First-principles data

Al2SeSBrCl (Pm), 2 + 2 superlattice
functional: HSE06+D3
nearest-neighbor distance averaged over Cl atoms: 2.077 Å
nearest-neighbor distance averaged over Br atoms: 2.231 Å